Simulation summary

| crystal | symmetry | case | theory | remark | ⁸⁹Y Fermi contact coupling a_iso [MHz] | A_dip(⁸⁹Y) (A∥ = A_iso + 2A_dip) [MHz] |
|---|---|---|---|---|---|---|
| cubic Y2O3 | Ia-3 | Al on Y's site next to a vacancy of O, charge +1, spin 1/2, on the Y site with 6 O at a mean 2.28 Å, about C1 symmetry, nucleus: Y with 5 O at 2.20 to 2.39 Å, 4.04 Å from the atom with the most spin | HSE06 | hardly checked against measurements for such a metal; the orbital term is left out, and may be large; the isotropic part lacks core polarization | -64.0 | -5.36 |